Computed values

One HCl molecule in H-free a-SiO_xC_y with 9 at.% C (cell composition Si42C10O64) was studied in PBE0-D3(BJ) on r2SCAN+rVV10 geometries (remark: not checked against measurements; the glass is a bond-switching model; for the intact gas, which may also react with the glass), where its solution energy at the lowest site (from the free gas, negative if bound, median over 5 cells) equals -0.48 eV.